Computed values

Cd2HgZn2S5 in R3m was studied in GAM, where its energy of formation equals -0.45 eV/atom.

BeMgCsI5 in P1, no. 1 was studied in GGA-PBEsol, where its shear modulus (Hill average) equals 3.45 GPa, its Young's modulus (Hill average) equals 8.95 GPa, its Poisson's ratio (Hill average) equals 0.298, its longitudinal speed of sound in a polycrystal equals 1.709 km/s and its transverse speed of sound in a polycrystal equals 0.916 km/s.